Ba2Zn2PSbF2 (space group P4mm) / PET-MAD-S 1.6 (machine-learned potential) / bulk modulus B0: 51 GPa
cubic MgTiPd2 (space group #225) / HSE06 hybrid DFT / bulk modulus B0: 137 GPa
hexagonal Ti4Al3 (space group #191) / DFT (PBEsol) / bulk modulus B0: 122 GPa
monoclinic InGeS3 (space group #12) / rVV10 / bulk modulus B0: 34 GPa
trigonal Si5Sn (space group #156) / optPBE-vdW / bulk modulus B0: 72 GPa
hexagonal Mg4IrCuGe2 (space group #187) / MACE-MPA-0 (machine-learned potential) / bulk modulus B0: 79 GPa
TiMoGe2 (space group Imm2) / DFT (PBEsol) / bulk modulus B0: 165 GPa
rhombohedral BaCdS2O8 (space group #148) / DFT (PBEsol) / bulk modulus B0: 55 GPa